Computed values

Calculations on trigonal Ge2SbGaTe5 in P3m1 ((0001) plane strained biaxially by -4.5%) with r2SCAN (remark: doubtful) yield a density of states within about 0.2 eV of the Fermi level of 0.351 states/eV per atom.